Simulation summary

With r2SCAN, we obtain for a (100)-oriented half-Heusler ScPdSb surface (space group F4̄3m) (top layer a half layer of Pd, then ScSb, from the bulk band edges) an ionization potential (IP) of 3.83 eV. With HSE06, we obtain for a (101̄0)-oriented ordered Cd₀.₂Zn₀.₈S surface (space group P3m1) (top layer Zn₅S₅, then Cd₂Zn₃S₅, from the bulk band edges) an ionization potential (IP) of 6.51 eV.